Calculated properties

At the DFT-r2SCAN level, BaBe$_{2}$Si$_{2}$O$_{7}$ [Pnma] (at 600 K) shows a κ$_{lat}$ of 2.8 W/m-K, an isotopically pure lattice thermal conductivity of 2.9 W/m-K, a lattice thermal conductivity at a grain size of 100 nm of 2.6 W/m-K, a lattice thermal diffusivity of 0.89 mm²/s, a heat capacity at constant volume (C$_{v}$) of 3.16 MJ/(m³ K) and a specific-heat-weighted anharmonic phonon linewidth in percent of frequency of 2.7.